At the r2SCAN meta-GGA level, Ta11PdSi24 (C2) shows a D_calc of 8.90 g/cm^3, an energy relative to competing phases of 50 meV/atom, an E_coh of 6.06 eV atom⁻¹ and a density of states at the Fermi energy of 0.24 per eV per atom.
According to GGA-PBEsol, ZrCoP (Pnma) has a computed bandgap energy of 0.00 eV.